Task: estimate the r2SCAN result for Pt5Te4 (I4/m).
Answer: shear elastic modulus 35 GPa and Young's modulus E 90 GPa

Task: estimate the r2SCAN+rVV10 result for a (210)-oriented surface of La3GeC (#221).
Answer: E_vac − EF 2.45 eV

Q: What does r2SCAN give for Nb7C6 (C2/m)?
A: The ΔEf is -0.69 eV/atom.

Task: estimate the r2SCAN result for Na7O2(PO4) (#33).
Answer: shear elastic modulus 23 GPa and Young's modulus E 59 GPa

Task: estimate the the study of a defect (r2SCAN+rVV10, against HSE06's band edges) result for N_O in Sc2O2Se (#194).
Answer: defect formation energy at mid-gap under the most favorable growth conditions 0.25 eV

Q: What does r2SCAN give for purple gold (AuAl2) (NSP calculation)?
A: The density ρ is 7.70 g/cm^3, the cohesive energy is 4.01 eV/atom and the density of states at the Fermi energy is 0.293 per eV per atom.
In experiments on AuAl2 (fcc, Fm-3m), the density is 7.71 g/cm³ (X-ray density from lattice constant).

Q: What does r2SCAN give for Nb6AlBi (Pmma)?
A: The density ρ is 8.38 g/cm^3, the cohesive energy is 5.66 eV/atom and the density of states at the Fermi energy is 0.643 per eV per atom.

Q: What does r2SCAN+D4 give for BSe (#166)?
A: The density ρ is 4.57 g/cm^3 and the energy relative to competing phases is 12 meV atom⁻¹.